formula  symmetry  system  theory  remark  result
ZrTa3C4  Pmmm  neutral tantalum vacancy defect (site 1 of 2), supercell size: 32 atoms, reference: pure elements  rev-vdW-DF2  doubtful: it includes the strain energy of another functional's geometry  E_form 5.03 eV
W2Sn2Te3S5  P1  -  rVV10  -  formation energy -0.23 eV/atom
La2RhCo3As4  C222  manganese on the cobalt site (5-fold site), substitution level 1/9  PBEsol  -  cell parameter a 5.919 angstrom; unit-cell parameter b 5.931 angstrom; unit-cell edge length c 9.490 angstrom; mean dopant–neighbour distance over the 5 closest atoms 2.383 angstrom; relative change in volume per atom 0.669 %
InGaS3  Cc  -  r2SCAN  doubtful: the cell and its end members may not have kept one structure  energy of mixing ΔE_mix (reference states: Ga2S3 and In2S3, both in space group Cc) 11.45 meV per atom
MgZr2In(100) surface  I4/mmm  6.5 Å thick  r²SCAN+SOC  -  work function 3.76 eV
CuAg4Al4  I4/mmm  -  BEEF-vdW  -  DOS within ~0.4 eV of EF 0.287 states/eV per atom
In2GaAl3P6  P3m1  lead on the indium site (site 1 of 2), substitution level 1/6  HSE06  doubtful  calculated widest gap in the density of states around EF 0.689 eV; M_tot per cell 0.999 Bohr magnetons
TiPdNiAl  F-43m  neutral Ni vacancy, 32-atom cell, from the pure elements  LDA  doubtful: it includes the strain energy of another functional's geometry  E_form 1.37 eV